DFT results

compound & symmetry & functional & magnitude of e²qQ/h at the Mg site [MHz] & highest zero-field quadrupole resonance frequency of the Mg nuclei [MHz] \\
\hline
Ca2Mg3Ag & P63/mmc & r²SCAN & 0.954 & 0.265 \\